double perovskite barium nickel tungstate(331) surface / r2SCAN+U (remark: may be polar) / surface energy per unit area: 1.2 J/m^2
zinc-blende beryllium polonide / r²SCAN / magnetization M: 0.0 μB/atom
tetragonal La9Rh20Si20 [P4/m], spin polarization neglected / r²SCAN / calculated density: 7.36 g/cm^3 / E_coh: 5.92 eV per atom / density of states at the Fermi level: 0.441 per eV per atom
triclinic K2NaFeO3 [P-1] / r2SCAN, with faces that a learned potential relaxed and DFT didn't / formation energy of a 5 nm nanoparticle from MLIP-relaxed slabs (no DFT relaxation): -1.559 eV per atom
Ru3Os2ZnSi4 [P4/mmm] / r²SCAN / modulus of rigidity (G): 95 GPa / E: 254 GPa
triclinic RbSbF5 [P1] / r2SCAN+rVV10 / depth of the in-gap state of the self-trapped hole: 3.31 eV / E_ST (hole): 1.293 eV
Tb2TeS2 [Immm] / r2SCAN+rVV10 / calculated density: 5.61 g/cm^3 / ΔE vs. competing phases: 27 meV/atom
LaAg2In [Fm-3m] / r²SCAN / compression modulus: 72 GPa
tetragonal Pb4Sn11MoTe16 [I4/mmm] / r2SCAN+rVV10 / V/N: 32 Å^3/atom
tetragonal LaOBr (lanthanum oxybromide) [P4/nmm] / r2SCAN+U ΔSCF, scaled to measurement / first 4f-to-5d absorption energy E_abs of Ce(III): 3.40 eV / Ce³⁺ 5d–4f emission energy: 3.10 eV
orthorhombic Na2TeO4 (sodium tellurate) [Pbcn], neutral oxygen vacancy defect (VO) / r2SCAN+rVV10 / change in net spin moment caused by a single vacancy: 0.00 Bohr magnetons
Zn2Si2AsP3 [C2], (11-1) surface / band alignment (HSE06, as a correction to r2SCAN+rVV10) (remark: about 0.5 eV less on a face of like energy) / HSE06 min(CBO, VBO) vs. CdTe: 0.01 eV / VBO for holes coming from CdTe (HSE06, most stable face): 0.01 eV